Computed values

PdHf2Te6 (R-3); BEEF-vdW (remark: doubtful: the cell and its end members may not have kept one structure); PdTe2–HfTe2 mixing energy (P-3m1 endmembers as reference) 63.78 meV/atom
Pd2HfTe6 (R-3); BEEF-vdW (remark: doubtful: the cell and its end members may not have kept one structure); PdTe2–HfTe2 mixing energy (P-3m1 endmembers as reference) 98.16 meV/atom